{"compound": "TiNb2MoN4", "space_group": "P-3m1", "system": "-1% biaxial strain in the (0001) plane", "method": "PET-OMat-S (machine-learned potential)", "energy relative to the unstrained cell [meV/atom]": 4.013, "mean in-plane stress, positive in tension [GPa]": -6.180}
{"compound": "AgAuB2C2", "space_group": "P-3m1", "system": "-2% biaxial strain in the (0001) plane", "method": "rev-vdW-DF2", "density of states within about 0.2 eV of the Fermi level [states/eV per atom]": 0.245, "energy relative to the unstrained cell [meV/atom]": 18.63, "mean in-plane stress, positive in tension [GPa]": -13.89}